the gas-phase unimolecular decomposition of the SnOBr2 cation to SnOBr + Br⁺ was studied in ωB97M-V//ωB97X-D3(BJ) (remark: not checked against measurements), where its fragmentation energy at 0 K equals 4.44 eV.